Simulation summary

tetragonal BaMg$_2$V$_2$O$_8$ in I4$_1$/acd / r2SCAN+U / net moment: 0.00 μB per atom
CdSc2Se4 in Fd-3m / r2SCAN+rVV10 / net moment: 0.00 μB per atom
Ba2YGaTe5 in Cmc21 / DFT-r2SCAN / net moment: 0.00 μB per atom
Ca2In in Pnma / DFT-PBEsol / net moment: 0.00 μB per atom